H-terminated Si(110) (apart from the reaction site), band of the wag of SiH2 bonded to Cl and Ge (one mode per cell) at the reacting site before the step SiH2Cl* → SiH* + HCl(g) (at two bonded surface atoms (Ge-SiH2Cl and Ge-H)), computational cell 1.3 nm² in area | GGA-PBEsol (remark: not checked against measurements; rough, from few k-points) | sum of the two in-plane components of the infrared intensity per cell: 41 km/mol